We ran r2SCAN+rVV10 on a disordered solid solution of Hf₀.₈₈₉Sn₀.₁₁₁Se₂ [P-3m1, trigonal] and found that its formation energy from the elements is -1.41 eV atom⁻¹.
When a disordered solid solution of In₀.₂₅V₁.₇₅O₃ [C2/c, monoclinic] is calculated with r2SCAN+U, the formation energy from the elements is -2.42 eV atom⁻¹.
When a disordered solid solution of Rh₁.₅Ga₀.₅O₃ [R-3c, rhombohedral] is calculated with DFT (r2SCAN), the formation energy from the elements is -1.17 eV atom⁻¹.
We ran r2SCAN+rVV10 on EuCl₂·2H₂O [C2/c, monoclinic] and found that its formation energy from the elements is -1.68 eV atom⁻¹.
We ran DFT (r2SCAN) on a random alloy of LaLu0.75Sc0.25O3 [Pnma] and found that its formation energy from the elements is -3.79 eV atom⁻¹.
We ran DFT (r2SCAN) on Ba₃SrTi₄O₁₂ [I4mm, tetragonal] and found that its formation energy from the elements is -3.41 eV atom⁻¹.
We ran DFT (r2SCAN) on a disordered solid solution of Cu₀.₅Ag₁.₅CdSiS₄ [Pmn2₁, orthorhombic] and found that its formation energy from the elements is -0.58 eV atom⁻¹.
We ran r2SCAN+rVV10 on (H₃O)₂MgZr₂(SO₄)₆·2H₂O [P1, triclinic] and found that its formation energy from the elements is -1.69 eV atom⁻¹.